Computed values

GaAsP2, atomically thin sheet, +0.75% uniaxial strain along a shortest lattice vector by DFT (PBE) (remark: doubtful) → conduction band minimum below the vacuum level 5.22 eV
ZrTiSe4, atomically thin sheet, +2% biaxial strain in its plane by RPBE → conduction band minimum below the vacuum level 5.29 eV
MoTe4Br, atomically thin sheet, -1% uniaxial strain in its plane, at right angles to a shortest lattice vector by DFT (PBE) → conduction band minimum below the vacuum level 4.05 eV
Bi4O3Te3, atomically thin sheet by PBE+D4 → conduction band minimum below the vacuum level 4.67 eV
GeSb2Te4, atomically thin sheet, +2% biaxial strain in its plane by DFT (r2SCAN) (remark: doubtful) → conduction band minimum below the vacuum level 4.47 eV
AlBCO, sheet by DFT (LDA) (remark: doubtful) → conduction band minimum below the vacuum level 3.47 eV
InOCl, atomically thin sheet, +1.2% biaxial strain in its plane by optB88-vdW → conduction band minimum below the vacuum level 5.60 eV
WTe2, atomically thin sheet, +0.75% biaxial strain in its plane by DFT (LDA) → conduction band minimum below the vacuum level 3.86 eV
HfPtSSe3, atomically thin sheet by DFT (PBEsol) (remark: doubtful) → conduction band minimum below the vacuum level 4.80 eV
GaTe, atomically thin sheet by DFT (r2SCAN) → conduction band minimum below the vacuum level 3.71 eV
HfZrSe4, atomically thin sheet, on the lattice of HfZrS4 by DFT (r2SCAN) → conduction band minimum below the vacuum level 5.16 eV
Mo2S3Se, atomically thin sheet, -1.2% biaxial strain in its plane by BLYP (remark: doubtful) → conduction band minimum below the vacuum level 4.02 eV